Simulation summary

According to r2SCAN+rVV10, O1 Po1 U1 (P4/nmm) (remark: One compound that might be among its lowest competing phases, U11Po20 (structure by analogy, space group P4, with 31 atoms in its primitive cell), went uncalculated, so the energy above the hull may be too low) has a formation energy relative to the convex hull of 0.0 meV per atom.

According to r2SCAN+SOC, I1 Ra2 Sb1 (R-3m) has a SOC-induced valence-band spin splitting of 0.00 meV, a valence-band spin-splitting coefficient α of 0.00 eV Å, a conduction-band spin splitting Δ_c of 0.00 meV and a conduction-band spin-splitting coefficient α of 0.00 eV Å.

According to r²SCAN, Cr1 Fe3 (Fm-3m) has a colour parameter L* of 80, a color coordinate a* of 2, a b* of 2 and a colour coordinate C* (CIELAB) of 3.

According to r²SCAN, Cu3VSe2S2 (Cmm2) has a Bader volume averaged over Cu sites of 14.0 Å³, a Bader volume averaged over V sites of 9.6 Å³, a Bader volume averaged over Se sites of 30.0 Å³ and a Bader volume averaged over S sites of 26.4 Å³.